Calculated properties

With DFT-r2SCAN, we obtain for the (11-20) surface of ZrTiAs2 in P63mc (9.2 Å film) a surface energy γ of 1.49 J m-2.

With HSEsol, we obtain for a neutral S vacancy (site 4 of 5) in a sheet of Mo3S5Te (27-atom cell) a computed maximum bandgap in the neighbourhood of the Fermi energy of 1.723 eV and a computed energy of the lowest unoccupied state relative to the highest occupied state of 1.723 eV.

Calculations on a thin film exposing the (112̄0) face of Au1 Ni1 Sb1 Sn1 (about 10 Å thick (on the ordered crystal's own axes), with Pb for the outermost Sn) with SG4 yield a mean density of states in a window of roughly ±0.2 eV centred on E_F of 0.527 states/eV per atom.

With DFT-HSE06, we obtain for beta-Ta₂N (101̄1) (13.4 Å film) a mean density of states in a window of roughly ±0.2 eV centred on E_F of 0.359 states/eV per atom.